Rb₂CrU₃O₁₂ in R3̄m by r2SCAN+U shifted to the HSE06 gap -> index of refraction at 589 nm for light polarized perpendicular to the c-axis 2.44, n (E ∥ c, λ = 589 nm) 2.48
GaNpBr4 in Imma by r2SCAN+rVV10 shifted to the HSE06 gap -> refractive index at 589 nm for light polarized along a 2.07, RI at 589 nm (along b) 1.93, n (E ∥ c, λ = 589 nm) 1.99
C₁₈H₂₂MgO₁₄ in P1̄ by r2SCAN+rVV10 shifted to the HSE06 gap -> refractive index n at 50° from [100] (λ = 589 nm) 1.49, index of refraction at 38° to the b-axis for a wavelength of 589 nm 1.81, refractive index n at 42° from [100] (λ = 589 nm) 1.96
RbHgBrF₂ in P2₁/m by r2SCAN+rVV10 shifted to the HSE06 gap -> RI at 589 nm (along b) 1.67, n (λ = 589 nm, E at 33° to c) 1.69, refractive index n at 23° from [100] (λ = 589 nm) 1.88
CsNaTcF6 in P-31c by r2SCAN shifted to the HSE06 gap -> index of refraction at 589 nm for light polarized perpendicular to the c-axis 1.46, n (E ∥ c, λ = 589 nm) 1.45
LiInTeSe in I212121 by r2SCAN+rVV10 shifted to the HSE06 gap -> refractive index at 589 nm for light polarized along a 2.77, RI at 589 nm (along b) 2.72, n (E ∥ c, λ = 589 nm) 2.73
RbCuPdF₅ in Pnma by r2SCAN shifted to the HSE06 gap -> refractive index at 589 nm for light polarized along a 1.63, RI at 589 nm (along b) 1.75, n (E ∥ c, λ = 589 nm) 1.74
C2H3N3O4SZn in P-1 by r2SCAN+rVV10 shifted to the HSE06 gap -> refractive index n at 44° from [100] (λ = 589 nm) 1.60, n (λ = 589 nm, E at 12° to c) 1.68, index of refraction at 37° to the b-axis for a wavelength of 589 nm 1.73
Ag₂Ni₃(HPO₄)(PO₄)₂ in Ima2 by r2SCAN+U shifted to the HSE06 gap -> refractive index at 589 nm for light polarized along a 1.84, RI at 589 nm (along b) 1.82, n (E ∥ c, λ = 589 nm) 1.80
RbEuPO₄ in Pnma by r2SCAN shifted to the HSE06 gap -> refractive index at 589 nm for light polarized along a 1.72, RI at 589 nm (along b) 1.71, n (E ∥ c, λ = 589 nm) 1.71
Cs₃Tb₃PuS₈ in R3̄m by r2SCAN+rVV10 shifted to the HSE06 gap -> index of refraction at 589 nm for light polarized perpendicular to the c-axis 2.47, n (E ∥ c, λ = 589 nm) 2.13
NaLa3GeS7 in P63 by r2SCAN shifted to the HSE06 gap -> index of refraction at 589 nm for light polarized perpendicular to the c-axis 2.60, n (E ∥ c, λ = 589 nm) 2.62
C₃₄H₂₈CoN₄O₁₀ in P1̄ by r2SCAN+rVV10 shifted to the HSE06 gap -> refractive index n at 33° from [100] (λ = 589 nm) 1.65, n (λ = 589 nm, E at 30° to c) 1.82, index of refraction at 30° to the b-axis for a wavelength of 589 nm 2.21
AlAsBr₆ in C2/m by r2SCAN+rVV10 shifted to the HSE06 gap -> RI at 589 nm (along b) 2.02, refractive index n at 25° from [100] (λ = 589 nm) 2.10, n (λ = 589 nm, E at 49° to c) 2.19
BaMnRuO₆ in P312 by r2SCAN+U shifted to the HSE06 gap -> index of refraction at 589 nm for light polarized perpendicular to the c-axis 1.58, n (E ∥ c, λ = 589 nm) 2.22
Ba₂HfTiS₆ in R3̄m by r2SCAN shifted to the HSE06 gap -> index of refraction at 589 nm for light polarized perpendicular to the c-axis 3.29, n (E ∥ c, λ = 589 nm) 3.44